DFT results

The (100) facet of spinel Ga₂MnO₄ (outermost layer a half layer of Mn, subsurface 2 O) was studied in r²SCAN+U, where its local magnetic moment of the topmost Mn atoms equals 4.02 μ_B. Within r²SCAN with HSE06 band edges, Dy_Nd in Mo₄Nd₂TlLiO₁₆ (space group C2/c, #15) (in the growth that favours it most) is found to have a formation energy (charge 0, Fermi level at VBM) of 0.17 eV. Neutral V_Al in Al₂SrSi₂ (space group P3̄m1, #164) (Al-rich) was studied in DFT (r2SCAN), where its defect formation enthalpy ΔHf equals 2.74 eV. Within hybrid DFT (HSE06), Hᵢ in ordered Sc₀.₂₅Ga₀.₇₅N (space group Cm, #8) is found to have a transition level (+/−) above Ev of 2.80 eV and a transition level (+/−) below Ec of 0.59 eV. Within hybrid DFT (HSE06), the (Sc_Hf–Ba_Hf) defect complex in m-HfO₂ (remark: the host may rearrange around Ba_Hf–Sc_Hf(-1)) is found to have a metastable double acceptor level (−/2−) above Ev of 2.12 eV and a metastable double acceptor level (−/2−) below Ec of 3.57 eV. The (201̄) facet of MoTi₂C₂ (space group C2/m, #12) (outermost layer Mo, subsurface Ti₂C₂) was studied in DFT (r2SCAN), where its out-of-plane displacement of outer molybdenum atoms (positive away from the slab centre) equals -0.61 Å. Within DFT (r2SCAN), a neutral Sc vacancy in Sc3SeS3 (space group I4132) (Sc-rich) is found to have an unrelaxed formation energy E_f of 3.06 eV and a ΔM_net of 0.0 μ_B. Neutral V_Ho in ReHo₂C₂ (space group Pnma, #62) (site 4c at 0.03 0.25 0.22, Ho-rich) was studied in DFT (r2SCAN), where its unrelaxed formation energy E_f equals 5.16 eV and its change in total magnetic moment excluding 4f moments equals 0.0 μ_B. Al₂EuCl₈ (space group P2/c, #13) was studied in r²SCAN+rVV10, where its calculated Eg (1L) equals 2.18 eV and its calculated minimum spin-conserving direct band gap of the monolayer equals 2.19 eV. The (001) facet of WSrBa₂O₆ (space group I4/m, #87) (outermost layer O, subsurface 2 Ba, from the bulk band edges) was studied in DFT (r2SCAN), where its ionization energy equals 4.34 eV. The (111) facet of perovskite-type Rh₃TmB (outermost layer a half layer of B, subsurface TmRh₃) was studied in DFT (r2SCAN), where its out-of-plane displacement of outer boron atoms (positive away from the slab centre) equals -0.12 Å. Within r²SCAN+rVV10 with HSE06 band edges, Sb_Se in SnCsSe₃ (space group P1̄, #2) (site 2i at 0.19 0.62 0.61) is found to have a zero-phonon line for hole capture in charge state -1 of 1.47 eV, a lattice reorganization energy λ (h⁺ capture, initial q = -1) of 0.32 eV, an average phonon energy for hole capture in charge state -1 of 18 meV, a lower limit of the Huang-Rhys parameter for hole capture at q = -1 of 17.6, a classical nonradiative hole-trapping barrier (defect charge -1 before capture) of 1.05 eV and an Eem (radiative h⁺ capture, initial charge -1) of 1.15 eV. Within r²SCAN with HSE06 band edges, Cuᵢ in Sc₂C₃N₆ (space group R3̄c, #167) (in the growth that favours it most) is found to have a ΔHf (EF = E_VBM + Eg/2) of 1.20 eV. Within DFT (r2SCAN), the (100) facet of Fe₂Y₂Si₂C (space group C2/m, #12) (outermost layer Y, subsurface C and, on the other side, outermost layer Si, subsurface Fe) is found to have an average surface energy of the two slab faces of 1.98 J/m2 and a mean direction-averaged surface stress (tensile positive) of 0.6 N/m. Within r²SCAN+rVV10 with HSE06 band edges, V_Zn in ZnCu₂GeTe₃S (space group Cm, #8) (in the growth that favours it most) is found to have a formation energy (charge 0, Fermi level at VBM) of 0.71 eV, a formation energy (charge -1, Fermi level at VBM) of 0.76 eV and a formation energy (charge -2, Fermi level at VBM) of 0.94 eV. Within DFT (r2SCAN), the (101̄0) facet of NiMn₃Nb₂ (space group P6₃/mmc, #194) (outermost layer Mn, subsurface 2 Nb) is found to have a local magnetic moment of the topmost Mn atoms of 3.98 μ_B and a local magnetic moment of the topmost Ni atoms of 0.74 μ_B. The (110) facet of Zn₂SiO₅ (space group Imm2, #44) (outermost layer a half layer of O, subsurface ZnO, from the bulk band edges) was studied in hybrid DFT (HSE06), where its ionization energy equals 7.66 eV. Within DFT (r2SCAN), the (001) facet of RuTiYSi₂ (space group I4̄m2, #119) (outermost layer Si, subsurface TiRu) is found to have a work function Φ of 4.95 eV. Within hybrid DFT (HSE06), the (S_C–N_C) defect complex in 4H-SiC (remark: at or just beyond a band edge in HSE06) is found to have an acceptor ionization energy (0/−) of 3.16 eV and an acceptor level (0/−) below Ec of -0.02 eV. SnGeTe2 (space group Pm) was studied in r²SCAN+rVV10, where its average volume per atom equals 30.1 Å^3/atom. Within DFT (r2SCAN), a randomly mixed alloy of ScₓMg₁₋ₓSe (x = 0.5) (space group Fm3̄m, #225) is found to have an enthalpy of formation of -1.59 eV/atom. Within DFT (r2SCAN), a dilute Cu solute in LaB2C2 (space group P4/mbm) (remark: it replaces B; with a chemical potential of -0.83 eV for the replaced atom) is found to have an enthalpy of dissolution of the solute from its elemental form of 2.44 eV. O vacancy in ZrW2O8 (space group P213) (site 4a at 0.48 0.48 0.48, in the growth that favours it most) was studied in r²SCAN with HSE06 band edges (remark: further charges may be stable), where its ΔHf (EF = E_VBM + Eg/2) equals -0.17 eV. A randomly mixed alloy of MoₓW₁₋ₓS₂ (x = 0.744) (space group R3m, #160) was studied in r²SCAN+rVV10, where its mixing enthalpy ΔH_mix equals -1.2 meV atom⁻¹, its regular solution parameter Ω equals -0.020 eV per shared site, its mass density equals 5.60 g/cm3 and its deviation from Vegard's law, (V − V_Vegard)/V_Vegard equals 0.1 %.